InAlSb₂ [Pmn2₁, orthorhombic] by r2SCAN meta-GGA (remark: doubtful: the result may have an error that comes from the set-up or the analysis) => average Sb-site bond length (first coordination sphere) 2.723 Å